DFT results

PW91 predicts that the (100) surface of LiGaO2 in Pna21 (8.1 Å film) (remark: doubtful: it includes the strain energy of another functional's geometry) has a surface energy per unit area of 1.4 J m⁻².
DFT (LDA) predicts that a neutral S vacancy (site 3 of 4) in HfSnS4 in P3m1 (24-atom cell) (remark: doubtful: the moment doesn't fit the electron count, so bands are partly filled on this k-mesh) has a total spin moment per cell of 1.008 μ_B and a maximum spin magnetic moment on a single atom of 0.243 μ_B.
Experiment gives Ba0.5Sr0.5TiO3 (alloy, Pm-3m) an optical gap of 3.96 eV (film). HSE03 predicts that BaSrTi2O6 in R3m has a calculated energy gap of 3.5 eV.
r2SCAN+D3(BJ) predicts that a 2D sheet of BiSbSeTe<sub>2</sub> in P2/m (2 layers) has an ionization energy of 5.1 eV.